First-principles data

We ran ωB97M-V//ωB97X-D3(BJ) on gaseous C6H5F (name: fluorobenzene) and found that its C 2p character of the orbital vacated on vertical ionization is 89 %, its F 2p character of the orbital vacated on vertical ionization is 9 % and its RMS radius of the orbital vacated by vertical ionization is 1.8 angstrom.

We ran ωB97M-V//ωB97X-D3(BJ) on gaseous GaMe2(nPr) (name: dimethyl(propyl)gallium) and found that its C 2p character of the orbital vacated on vertical ionization is 71 %, its H 1s character of the orbital vacated on vertical ionization is 12 %, its Ga 4p character of the orbital vacated on vertical ionization is 10 % and its RMS radius of the orbital vacated by vertical ionization is 2.0 angstrom.

We ran ωB97M-V//ωB97X-D3(BJ) on gaseous ZrCpF3 (name: (cyclopentadienyl)trifluorozirconium) and found that its C 2p character of the orbital vacated on vertical ionization is 85 %, its Zr 4d character of the orbital vacated on vertical ionization is 8 %, its F 2p character of the orbital vacated on vertical ionization is 5 % and its RMS radius of the orbital vacated by vertical ionization is 1.8 angstrom.

We ran ωB97M-V//ωB97X-D3(BJ) on gaseous CHF2CF2 (name: 1,1,2,2-tetrafluoroethyl radical) and found that its C 2p character of the orbital vacated on vertical ionization is 55 %, its F 2p character of the orbital vacated on vertical ionization is 30 %, its C 2s character of the orbital vacated on vertical ionization is 8 %, its proportion of the orbital losing an electron on vertical ionization that is not described by the free atoms' occupied shells is 6 % and its RMS radius of the orbital vacated by vertical ionization is 1.3 angstrom.

We ran ωB97M-V//ωB97X-D3(BJ) on gaseous InMe2(OSiMe3) (name: dimethyl(trimethylsiloxo)indium) and found that its C 2p character of the orbital vacated on vertical ionization is 44 %, its O 2p character of the orbital vacated on vertical ionization is 42 % and its RMS radius of the orbital vacated by vertical ionization is 2.3 angstrom.

We ran ωB97M-V//ωB97X-D3(BJ) on gaseous Rh(EtCp)(CO)2 (name: dicarbonyl(ethylcyclopentadienyl)rhodium) and found that its C 2p character of the orbital vacated on vertical ionization is 60 %, its Rh 4d character of the orbital vacated on vertical ionization is 28 %, its O 2p character of the orbital vacated on vertical ionization is 9 % and its RMS radius of the orbital vacated by vertical ionization is 2.1 angstrom.

When gaseous ZnMeF (name: fluoro(methyl)zinc) is calculated with ωB97M-V//ωB97X-D3(BJ), the C 2p character of the orbital vacated on vertical ionization is 68 %, the Zn 4s character of the orbital vacated on vertical ionization is 14 %, the F 2p character of the orbital vacated on vertical ionization is 8 %, the proportion of the orbital losing an electron on vertical ionization that is not described by the free atoms' occupied shells is 5 % and the RMS radius of the orbital vacated by vertical ionization is 1.5 angstrom.

When gaseous BMe3(PH3) (name: trimethyl(phosphine)boron) is calculated with ωB97M-V//ωB97X-D3(BJ), the C 2p character of the orbital vacated on vertical ionization is 56 %, the H 1s character of the orbital vacated on vertical ionization is 16 %, the B 2p character of the orbital vacated on vertical ionization is 16 %, the P 3p character of the orbital vacated on vertical ionization is 6 % and the RMS radius of the orbital vacated by vertical ionization is 1.9 angstrom.